When MoB2 (phase not stated) is measured, the formation enthalpy is -23 kcal/mol (298 K).
Task: estimate the PET-OMat-S (machine-learned potential) result for MoB2 (P6_3/mmc).
Answer: heat of formation -0.44 eV atom⁻¹

Q: What does PET-OMat-S (machine-learned potential) give for Ge2SiC3 (Cm)?
A: The heat of formation is 0.44 eV atom⁻¹.

Task: estimate the DFT-PBE result for Nb5ZrN6 (Cmmm).
Answer: heat of formation -1.12 eV atom⁻¹

Task: estimate the vdW-DF-C09 result for Sn2Al2O7 (C2/m) (remark: doubtful: it relaxed to a cell whose proportions differ from the given one's by over 8%).
Answer: heat of formation -2.03 eV atom⁻¹

Q: What does MACE-MPA-0 (machine-learned potential) give for a 2D form of SnHf3SSe7?
A: The heat of formation is -1.11 eV atom⁻¹.

Q: What does optB88-vdW give for Ba2LaNi3O7 (Pmmm) (remark: doubtful: it includes the strain energy of another functional's geometry)?
A: The heat of formation is -2.17 eV atom⁻¹.

Task: estimate the PBE+D3(BJ) result for PNbS4 (I-4).
Answer: heat of formation -0.41 eV atom⁻¹

Measurements on SnO2 (tetragonal, P42/mnm) find a formation enthalpy of -577.6 kJ/mol, or -1.995 eV/atom (298.15 K).
Task: estimate the DFT (LDA) result for SnO2 (P6_222).
Answer: heat of formation -1.29 eV atom⁻¹

Task: estimate the MACE-MPA-0 (machine-learned potential) result for CoNaCl3 (Cmcm).
Answer: heat of formation -1.11 eV atom⁻¹

Task: estimate the DFT (LDA) result for Cs2FeAsI (Ima2).
Answer: heat of formation -0.50 eV atom⁻¹

Q: What does rev-vdW-DF2 give for HgTeWO6 (P-42_1m)?
A: The heat of formation is -1.48 eV atom⁻¹.

Task: estimate the MACE-MPA-0 (machine-learned potential) result for Al2GaInMg2O8 (Pm).
Answer: heat of formation -2.58 eV atom⁻¹

Q: What does optB88-vdW give for Ge3C5 (Cm)?
A: The heat of formation is 0.99 eV atom⁻¹.

Q: What does SevenNet-0 (machine-learned potential) give for ThNa2F6 (P-62m)?
A: The heat of formation is -3.53 eV atom⁻¹.

Task: estimate the DFT-PBEsol result for ZnPdLa2 (P4/mmm).
Answer: heat of formation -0.48 eV atom⁻¹

Q: What does MACE-MPA-0+D3(BJ) (machine-learned potential) give for AuAgS (Cmcm)?
A: The heat of formation is 0.04 eV atom⁻¹.

Q: What does MACE-MPA-0 (machine-learned potential) give for BaPbHfZrO6 (I-4)?
A: The heat of formation is -3.05 eV atom⁻¹.

Experimentally, PbTiO3 (P4mm) has a formation enthalpy of -1198.7 kJ/mol (macedonite, 298.15 K).
Q: What does DFT-r2SCAN give for tetragonal PbTiO3 (P4mm) (remark: doubtful: it relaxed to a cell whose proportions differ from the given one's by over 8%)?
A: The heat of formation is -2.59 eV atom⁻¹.

Task: estimate the MACE-MPA-0 (machine-learned potential) result for Al2WTi (Cmmm).
Answer: heat of formation -0.23 eV atom⁻¹

Task: estimate the PBE+U result for Mn3NbP4O16 (Pm).
Answer: heat of formation -2.60 eV atom⁻¹

Task: estimate the DFT (LDA) result for B2NP (Pmm2) (remark: doubtful: it includes the strain energy of another functional's geometry).
Answer: heat of formation -0.35 eV atom⁻¹

Task: estimate the DFT-PBEsol result for InGaSc2N4 (P3m1).
Answer: heat of formation -1.01 eV atom⁻¹

Task: estimate the DFT-PBE result for CuGe2 (Fmmm) (remark: doubtful: it includes the strain energy of another functional's geometry).
Answer: heat of formation 0.16 eV atom⁻¹

Task: estimate the DFT-PBEsol result for In3Lu (Pm-3m).
Answer: heat of formation -0.38 eV atom⁻¹